Crystal & Symmetry & Case & Theory & Remark & Result \\
\hline
AlMe2Cl adsorbed on Si(111), with one F on each top Si atom & - & coverage 0.87 per nm², intact & r2SCAN+rVV10 & an idealized termination; at best metastable, as a reacted form is lower in r2SCAN+rVV10; some Bader basins are ill defined & q$_{ads}$ (Bader, net) 0.10 e \\
the gas-phase reaction BH2(SiH3) → BH2 + SiH3 & - & - & ωB97M(2)//PBE0-D3(BJ) & not checked against measurements & reaction enthalpy for bond cleavage at 298 K 360.1 kJ mol⁻¹ \\
gaseous GeH2F⁻ & - & singlet, anion of: fluorogermyl radical & ωB97X-D3(BJ) & - & zero-point vibrational energy (ZPVE) 0.392 eV \\
bare m-HfO$_2$(001) surface & - & ordered monolayer of the amine C4H11N (R-NH2 → RNH2*, R = butyl), 3.79 molecules per nm², 1 per cell & rev-vdW-DF2 & - & number of tail bonds in the gauche conformation 0 per cell; mean number of surface anchoring bonds 1 per molecule; d(N_mol–Hf_surf) 2.35 Å \\
clean Mo(110) & - & ordered monolayer of the carboxylic acid C11H5F17O2 (R-COOH → RCOO* + ½ H2, R = 1H,1H,2H,2H-perfluorodecyl), 3.58 molecules per nm², 1 per cell & r2SCAN+rVV10 on rev-vdW-DF2 geometries & not checked against measurements; a carboxylate has bent over, and binds through its carbon too & reaction energy per molecule relative to the uncoated surface and gas-phase molecules (negative = favorable) -3.25 eV \\
PbTiO$_3$ crystallized in a perovskite lattice & - & (001) film at -3% biaxial strain, space group P4mm & PBEsol & not checked against measurements; functionals give different forms of the perovskite cell & E(strained) − E(stress-free) 0.3 meV per formula unit; mean in-plane stress (positive for tension) 0.3 GPa \\
the gas-phase dissociative ionization e⁻ + OEt → HCHO⁺ + CH3 + 2 e⁻ & - & parent molecule: ethoxyl radical & B2GP-PLYP-D3(BJ)//ωB97X-D3(BJ) & not checked against measurements; a structure keeps a stray imaginary mode & thermochemical threshold at 0 K 11.31 eV \\
the gas-phase dissociative ionization e⁻ + MoFCl2 → MoFCl + Cl⁺ + 2 e⁻ & - & - & B2GP-PLYP-D3(BJ)//ωB97X-D3(BJ) & not checked against measurements & thermochemical threshold at 0 K 16.96 eV \\
hydroxylated monoclinic ZrO2(-111), with 4.5 bridging OH per nm² & - & Si atom (in C3H9Si; bonded to 3 C, and to O of the surface) of the adsorbed product of the step O-H* + SiMe3(NMe2) → O-SiMe3* + HNMe2, coverage 0.75 per nm² & r2SCAN ΔSCF on r2SCAN+rVV10 geometries & its lab check passed, but had no case like this; the product may have lower forms & Si 2p3/2 core-electron binding energy (CEBE) from the adsorbate-free substrate's vacuum level on a scale anchored to one measured line 105.45 eV \\
sapphire (Al$_2$O$_3$) & - & Zn$_\text{Al}$–C$_\text{Al}$ complex, charge 0, C1 symmetry, atom: the defect's C, with 3 O as neighbours & r²SCAN & - & on-site force constant along the stiffest axis (all other atoms fixed) 73.6 eV/Å²; intermediate principal value of the onsite force-constant tensor Φ$_{ii}$ (all other atoms clamped) 62.7 eV/Å²; on-site force constant along the softest direction (all other atoms fixed) 22.6 eV/Å² \\
*CHNC(CH3)NC + *O → *CNC(CH3)NC + *OH on Ni(111) & - & - & harmonic transition-state theory on RPBE//rev-vdW-DF2 & - & log10 of the forward rate constant in s⁻¹ at 200 °C, per site at unit coverages 5.8; log10 of the forward rate constant in s⁻¹ at 300 °C, per site at unit coverages 7.2; log10 of the forward rate constant in s⁻¹ at 400 °C, per site at unit coverages 8.3; log10(k$_{rev}$/s⁻¹) at 300 °C, per site at unit coverages 0.4 \\
6.25% Ge-substituted monoclinic ZrO$_2$, P21/c, with dopant layers occupying successive neighbouring cation planes perpendicular to c of the polar phase & - & stress-free, Zr30Ge2O64 cell & r²SCAN & not checked against measurements & energy referenced to the polar Pca21 structure -42.7 meV per formula unit \\
4H-SiC & P6$_3$mc & F$_\text{i}$–F$_\text{C}$ complex, 4H polytype, charge +2, on the C site with 4 Si at 1.89 Å, atom: F with 2 Si at 1.76 to 1.77 Å and 1 F at 2.03 Å, part of the defect & r2SCAN ΔSCF & such values missed their lab check, which had only other elements & F 1s core-level binding energy shift relative to substitutional F on the C site in charge state +1 0.72 eV; F 1s initial-state CLS vs. F_C (q = +1) 0.38 eV; final-state screening term in ΔE$_B$(F 1s) relative to F_C(q = +1) 0.34 eV \\
bare RuAl(110) & - & F atom (bonded to Al and Ru of the surface) of reacted XeF2 (split into Xe (on Ru), F (on Al) and F (on Al and Ru)), coverage 1.00 per nm² & RPBE ΔSCF on r2SCAN+rVV10 geometries & not checked against measurements; other products may be lower & F 1s binding energy shift relative to F bonded to Xe in gas-phase XeF$_2$ (work function of the adsorbate-free surface added) -2.66 eV \\
a-InGaZnO (In:Ga:Zn = 1:1:4) with one O atom replaced by N & - & at an O site originally bonded to Ga at 1.84 Å, Ga at 1.88 Å, Zn at 2.02 Å, Zn at 2.25 Å & HSE06 & a learned potential made the glass; not checked against measurements, and a related check on crystals missed; one site in one model; includes a lasting rearrangement of the glass & O vacancy filling energy relative to ½N$_2$ (q = 0 empty, q = -1 filled, E$_F$ at the CBM, negative if exothermic) 0.15 eV; O vacancy filling energy relative to ½N$_2$ (q = +2 empty, q = -1 filled, E$_F$ at the CBM, negative if exothermic) -0.11 eV \\
SnH(NH$_2$)$_2$⁻ formation by gas-phase elimination of atomic H from SnH$_2$(NH$_2$)$_2$⁻ & - & - & ωB97M-V//ωB97X-D3(BJ) & not checked against measurements; the ion is at best metastable & fragmentation energy at 0 K 0.93 eV \\